Simulation summary

r2SCAN predicts that tetragonal AuNi2MnN (P4/mmm) has a Mn 3d partial density of states at the Fermi level per eV per Mn atom of 0.19, a Ni 3d partial density of states at the Fermi level per eV per Ni atom of 0.67, an Au 5d partial density of states at the Fermi level per eV per Au atom of 0.058 and a N 2p partial density of states at the Fermi level per eV per N atom of 0.24.

r2SCAN predicts that monoclinic Ir6Zr5Sc (C2/m) has a Sc 3d partial density of states at the Fermi level per eV per Sc atom of 0.27, a Zr 4d partial density of states at the Fermi level per eV per Zr atom of 0.69 and an Ir 5d partial density of states at the Fermi level per eV per Ir atom of 0.41.

r2SCAN predicts that tetragonal Zr2GeAs3 (P-4m2) has a Zr 4d partial density of states at the Fermi level per eV per Zr atom of 0.34, a Ge 4s partial density of states at the Fermi level per eV per Ge atom of 0.050, a Ge 4p partial density of states at the Fermi level per eV per Ge atom of 0.18, an As 4s partial density of states at the Fermi level per eV per As atom of 0.020 and an As 4p partial density of states at the Fermi level per eV per As atom of 0.26.

r2SCAN predicts that tetragonal Ga4Rh5Mo (P4/mmm) has a Mo 4d partial density of states at the Fermi level per eV per Mo atom of 0.85, a Rh 4d partial density of states at the Fermi level per eV per Rh atom of 0.50, a Ga 4s partial density of states at the Fermi level per eV per Ga atom of 0.043 and a Ga 4p partial density of states at the Fermi level per eV per Ga atom of 0.14.